Simulation summary

| compound | symmetry | functional | remark | energy of formation [eV per atom] |
|---|---|---|---|---|
| Ti4Cu3 | I4/mmm | DFT (r2SCAN) | - | -0.12 |
| Sr3Cd2P4 | C2/m | SOGGA | - | -0.78 |
| PtPdSe3S | P1 | MACE-MPA-0 (machine-learned potential) | doubtful: it includes the strain energy of another functional's geometry | -0.30 |
| MnIr2Al | P4/mmm | vdW-DF2 | doubtful: it includes the strain energy of another functional's geometry | -0.58 |
| Ba3Cu4Sb4 | C2/m | DFT (r2SCAN) | - | -0.69 |
| Nb2MoAs6 | C222 | DFT (r2SCAN) | - | -0.14 |
| Pb2GeMgTe4 | Cmmm | DFT (PBEsol) | - | -0.34 |
| La4WSe2S | Fmmm | DFT (r2SCAN) | - | -1.34 |
| LiInGa4Se8 | P-42m | optB86b-vdW | doubtful: it includes the strain energy of another functional's geometry | -0.64 |
| BaRhSbO6 | P-31c | MACE-MPA-0 (machine-learned potential) | - | -1.69 |
| Pt3Ag5 | P4/mmm | r2SCAN+rVV10 | doubtful: it includes the strain energy of another functional's geometry | 0.00 |
| Fe4Pt3Pd2 | C2/m | DFT (PBEsol) | - | -0.13 |
| Lu2SbTe | Fd-3m | PET-MAD-S 1.6 (machine-learned potential) | - | -1.33 |
| Ta6AlGaP | P-6 | DFT (PBEsol) | - | -0.41 |
| Dy2CuO4 | I4/mmm | SevenNet-l3i5 (machine-learned potential) | - | -2.70 |
| AuPbBi | P3m1 | hybrid DFT (HSE06) | doubtful: it includes the strain energy of another functional's geometry | -0.01 |